silica in #12, substitutional C impurity at the O site (site 8 of 8), on 1 of 24 sublattice sites | HSE06 | substitution energy 8.1 eV
Sc₅Pd₄Zn intermetallic in #123, (110) face, 6.9-Å-thick slab | r2SCAN+rVV10 | work function 3.8 eV